Formula  System  Theory  Remark  Reaction energy (from the separated reactants to the adsorbed products) [eV]
clean Ru(0001)  reaction Ru(tmm)(CO)3 → Ru(tmm)(CO)2* + CO* (Ru(tmm)(CO)3 = tricarbonyl(trimethylenemethane)ruthenium) at a full inhibitor layer of pivalic acid (bound by tBuCOOH → C5H9O2* + ½ H2; 3.8 per nm²), less one molecule per cell,, cell footprint 1.57 nm²  rev-vdW-DF2//r2SCAN+rVV10  not checked against measurements; the inhibitors move aside, over an unknown barrier  -2.25